Calculated properties

When the (001) surface of Ba2CoO4 [P21/c] is calculated with the study of adsorption in HSE06+D4 (starting from r2SCAN's structures), the adsorption energy of NH3 by HSE06+D4 is -0.78 eV.

When the (041) surface plane of Ca5Ga2As6 [Pbam, orthorhombic] is calculated with DFT (r2SCAN), the work function is 4.12 eV.